DFT results

| formula | symmetry | functional | elastic shear modulus [GPa] | Young's modulus of elasticity [GPa] |
|---|---|---|---|---|
| tetragonal SrCu9Ge4 | I4/mcm | r²SCAN | 60 | 153 |
| monoclinic RuAs4 | C2/c | r2SCAN+rVV10 | 78 | 193 |
| ZnGeAs2 | P-42c | r2SCAN+rVV10 | 44 | 109 |
| HfZn2As2I2 | P-3m1 | r²SCAN | 12 | 30 |
| monoclinic Cs2WO2F4 | C2/c | r²SCAN | 12 | 30 |
| hexagonal Tc3N | P63/mmc | r²SCAN | 184 | 469 |
| orthorhombic SnO (stannous oxide) | P212121 | r²SCAN | 15 | 37 |
| monoclinic Pb4Sn2TaSbO13 | P21 | r²SCAN | 74 | 188 |
| tetragonal SrAl4 | I4/mmm | r²SCAN | 33 | 82 |
| orthorhombic CdTiN2 | Pna21 | r²SCAN | 47 | 128 |
| Cu5Zn4Al | P-3m1 | r²SCAN | 46 | 124 |
| monoclinic MoO3 (molybdenum(VI) oxide) | Cc | r2SCAN+U | 27 | 64 |
| orthorhombic Zn2AsI | Pna21 | r²SCAN | 18 | 47 |
| orthorhombic Y3Pt3InSb2 | Imm2 | r²SCAN | 40 | 105 |
| hexagonal AlTi3N2 | P63/mmc | r²SCAN | 137 | 332 |
| monoclinic Sc3TaO7 | Cm | r²SCAN | 59 | 155 |
| rhombohedral Mg2Cd2InAsSe4 | R3m | r²SCAN | 19 | 50 |
| Li13Mg3Pd5Ge5Te3 | R3m | GGA-PBEsol | 27 | 70 |
| cubic Pd6AuSb | Fm-3m | r²SCAN | 37 | 104 |
| RaHg | Cmcm | r²SCAN | 8 | 20 |
| monoclinic Al6As4O15 | C2/c | r²SCAN | 38 | 98 |
| rhombohedral Ba4HfTi3O12 | R3m | r²SCAN | 88 | 218 |
| tetragonal Ru2ZrSb | I4/mmm | r²SCAN | 52 | 143 |
| MgHfN2 | R-3m | r²SCAN | 144 | 347 |
| PdHg | P63/mmc | r²SCAN | 23 | 64 |
| tetragonal Ba3Y2O6 | I4/mmm | r²SCAN | 37 | 99 |
| ScCdSbTe | P63mc | r²SCAN | 20 | 54 |
| hexagonal HfS2 (hafnium disulphide) | P63/mmc | r2SCAN+D4 | 20 | 52 |
| orthorhombic ReFeB | Pnma | r²SCAN | 136 | 354 |
| monoclinic TlCu2VTe4 | Cc | r2SCAN+rVV10 | 9 | 24 |
| tetragonal Be4TeS3 | I-42m | r2SCAN+rVV10 | 61 | 148 |
| monoclinic Tb5YN4 | Cm | r²SCAN | 72 | 179 |